DFT results

Task: estimate the r2SCAN+U result for NiCu₂YSr₂O₇ (Ima2, No. 46).
Answer: calculated min. direct gap 1.30 eV

Task: estimate the r²SCAN result for Ag3TeS (P-1).
Answer: DOS at E_F 0.25 per eV per atom